Within LC-ωPBE-D3(BJ)/SMD//B3LYP-D4, the aqueous cleavage of the Si-O bond of Si(OH)2-O in the ring Si(OH)2O(SiH2O) (a cluster model of strained SiO2) by OH⁻ (3 further explicit waters, etchant at 1 mol/L, associative path) (remark: this method missed its lab check) is found to have a relative Gibbs energy of the post-reaction complex (25 °C, separated reactants as zero) of -109.0 kJ/mol.